Computed values

| formula | symmetry | case | method | remark | result |
|---|---|---|---|---|---|
| diamond cubic Si | - | substitutional Co (Co_Si) | r2SCAN | may be far off, from a poor partition | Bader charge of the Co atom (defect charge +1) -0.54 e; Bader charge of the Co atom (defect charge 0) -0.50 e |
| Si2 V1 | P6222 | anti-site disordering, long-range atomic order 0.90, ordered limit 1, random limit 0 | PBEsol | - | density of states at the Fermi level 0.54 states/(eV atom); energy above the perfect crystal 0.106 eV/atom |
| amorphous SiO2 with 4.1 OH/nm² | - | reaction O-[C3H9Si]* + HfCp2Cl2 → O-Hf(C5H5)2Cl* + [C3H9Si]Cl (HfCp2Cl2 = dichlorobis(cyclopentadienyl)hafnium) at a full inhibitor layer of (dimethylamino)trimethylsilane (bound by SiMe3(NMe2) + H* → SiC3H9* + C2H7N; 2.8 per nm²), lateral cell area 1.45 nm², under 10 Pa of gas | transition-state theory on rev-vdW-DF2//r²SCAN+rVV10 | not checked against measurements; a higher saddle may lie on the way; one patch of a glass that a learned potential made; the slab has a lower form; with estimated vibrations | log10 of the net rate per site in s⁻¹, ignoring competing reactions (150 °C) -30.6; log10 of the net rate per site in s⁻¹, ignoring competing reactions (250 °C) -25.3; log10 of the net rate per site in s⁻¹, ignoring competing reactions (350 °C) -21.8 |
| HfO2/SiO2 bilayer on (001)-oriented Si0.75Ge0.25 epitaxially strained to the Si lattice | - | mean line of the regular Si atoms inside the amorphous SiO2 on the channel's lower face in a stack | r²SCAN ΔSCF on HSE06 geometries | one small model of the interface; the alloy is an ordered stand-in; the frozen core made Si's shifts 12% too large in test molecules; includes this model's interface dipole | core-level Si 2p binding-energy shift (relative to the mean line inside the Si0.75Ge0.25) 4.02 eV |
| amorphous InGaZnO4 (cooled at 270 K/ps) | - | Ga atom (bonded to 5 O; 4.00 Å from the defect) at interstitial H (charge +1; as a hydroxyl; nearest metals Zn at 2.5 Å, Ga at 2.6 Å, In at 2.6 Å, Zn at 2.9 Å and In at 3.1 Å) | r2SCAN | not checked against measurements; a learned potential made the glass; without the cell's charged background, about 0.2 eV higher per unit of positive charge; with the core hole its sign may differ | initial-state Ga 1s binding-energy shift (relative to its element's mean in the defect-free film) -0.19 eV; initial-state Ga 1s binding-energy shift (relative to the same atom without the defect) 0.12 eV |
| the reaction Ta(NH2)F2* → TaF2* + NH2* on N-terminated ε-TaN(10-11) | - | - | harmonic transition-state theory on r²SCAN+rVV10//rev-vdW-DF2 | the same calculation in rev-vdW-DF2 missed its lab check on barriers | log10 of the forward rate constant in s⁻¹ (200 °C) 6.6; log10 of the forward rate constant in s⁻¹ (300 °C) 7.7; log10 of the forward rate constant in s⁻¹ (400 °C) 8.5; log10 of the backward rate constant in s⁻¹ (300 °C, per site at unit coverages) 5.6 |
| anatase TiO2 | I41/amd | Al on Ti's site, charge 0, spin 1/2, about Cs symmetry, nucleus: Ti with 6 O at 1.84 to 2.07 Å, 2.07 Å from the atom with the most spin | r²SCAN on HSE06 geometries | a lower, rearranged state exists; in a test radical the isotropic part was over 25% off the all-electron value | isotropic ⁴⁷Ti hyperfine coupling a 4.92 MHz; axial ⁴⁷Ti hyperfine coupling b (A∥ = a + 2b) -0.24 MHz |
| dissociation of adsorbed CH3CHCH2 into adsorbed CH3CHCH and H on the Al/Ni-terminated NiAl(110) surface | - | - | harmonic transition-state theory on r²SCAN+rVV10//rev-vdW-DF2 | the same calculation in rev-vdW-DF2 missed its lab check on barriers | log10 of the forward rate constant in s⁻¹ (200 °C) 6.9; log10 of the forward rate constant in s⁻¹ (300 °C) 7.9; log10 of the forward rate constant in s⁻¹ (400 °C) 8.6; log10 of the backward rate constant in s⁻¹ (300 °C, per site at unit coverages) 6.3; log10 of the reaction probability per collision from the gas (300 °C) -4.6 |